First-principles data

scandium tungsten carbide (ScWC2) (space group Pnma) | r2SCAN | r2SCAN-calculated hydrogen adsorption energy ΔE_H -0.70 eV
Cu2Te3I2 (space group R-3m) | r²SCAN+rVV10 | sliding barrier ΔE_slide 1.94 meV Å⁻² | sliding energy barrier (higher value if there are two interlayer gaps) 1.94 meV Å⁻²
Mg-Cu compound Mg6Cu7 (space group R-3m) | r2SCAN | G 32 GPa | elastic modulus 86 GPa
calcium iron chromium oxide (Ca2FeCrO5) (space group Pmc2_1), element: O | r²SCAN+U | energy to create one oxygen vacancy on a crystal facet 3.71 eV